According to r2SCAN, ZnTiHfN [P2/m, monoclinic] (1/1 superlattice) has a formation energy of -1.1 eV per atom.
At the TASK level, ordered Fe2In0.5Ga0.5 [P-3m1, trigonal] (1/1 superlattice) shows a magnetic moment of 1.7 μB per atom.